First-principles data

compound & case & theory & remark & result \\
\hline
a Si dangling bond (backed by three O) near the interface of SiO2 on the polar faces of 4H-SiC & 4.6 Å into the amorphous SiO2 from interface 1, the Si face, (0001), of 4H-SiC against SiO2, total charge 0, reaction: Si-Cl + H2O → Si-OH + HCl & r2SCAN+rVV10 & one path at one site in one model; an end point may not be fully relaxed; not checked against measurements & initial-state energy relative to the isolated neutral passivated site and gas-phase H$_{2}$O -0.46 eV \\
a Si dangling bond (backed by two Si and one O) near the interface of HfO2/SiO2 on Si(001) & 0.6 Å into the Si from interface 1, the upper (001) face of Si against SiO2, total charge 0, reaction: Si-H + H2O → Si-OH + H2 & HISS & one path at one site in one model; the molecule starts bonded to another atom; not checked against measurements & initial-state energy relative to the isolated neutral passivated site and gas-phase H$_{2}$O -1.59 eV \\
Si dangling bond back-bonded to three O atoms near the interface of SiO$_{2}$ on Si$_{0.75}$Ge$_{0.25}$(001) strained to Si & 3.6 Å into the amorphous SiO2 from interface 2, total charge 0, reaction: Si-F + H2O → Si-OH + HF & RPBE & one path at one site in one model; not checked against measurements & initial-state energy relative to the isolated neutral passivated site and gas-phase H$_{2}$O 0.34 eV; relative energy of the transition structure (zero: neutral passivated defect alone + gaseous H$_{2}$O) 1.59 eV \\
•Si≡(Ge,O,Si) dangling bond near the interface of the HfO$_{2}$/SiO$_{2}$/Si$_{0.75}$Ge$_{0.25}$(001) stack with the Si$_{0.75}$Ge$_{0.25}$ strained to Si & 0.6 Å into the Si0.75Ge0.25 from interface 1, the upper (001) face of Si0.75Ge0.25 against SiO2, total charge 0, reaction: among the atoms of Si-Cl + H2O, a step that breaks Si-Cl and O-H and forms Si-O, Hf-Cl and O-H & RPBE & one path at one site in one model; not checked against measurements & initial-state energy relative to the isolated neutral passivated site and gas-phase H$_{2}$O 0.78 eV; relative energy of the final state (zero = neutral passivated site alone + H$_{2}$O gas) -1.29 eV \\
SiO$_{2}$ on (001)-oriented Si (structure model 2) & Si dangling bond (backed by three Si, a centre of the Pb family) near the interface, 1.2 Å into the Si from interface 2, total charge 0, reaction: Si-H + H2O → Si-OH + H2 & HSE & one path at one site in one model; not checked against measurements & initial-state energy relative to the isolated neutral passivated site and gas-phase H$_{2}$O 0.54 eV; relative energy of the final state (zero = neutral passivated site alone + H$_{2}$O gas) 0.32 eV \\
near-interface Ge dangling bond with three O back-bonds at GeO$_{2}$/Ge(001) & 3.7 Å into the amorphous GeO2 from interface 2, total charge 0, reaction: Ge-H + H2O → Ge-OH + H2 & RPBE & one path at one site in one model; not checked against measurements & initial-state energy relative to the isolated neutral passivated site and gas-phase H$_{2}$O -0.20 eV; relative energy of the transition structure (zero: neutral passivated defect alone + gaseous H$_{2}$O) 2.39 eV \\